Simulation summary

r²SCAN predicts that Be17Mg2 (R-3m) has a D_calc of 1.89 g cm⁻³, an energy relative to the most stable decomposition products of 57 meV atom⁻¹, an atomisation energy per atom of 3.52 eV/atom and a DOS at the Fermi level of 0.23 per eV per atom.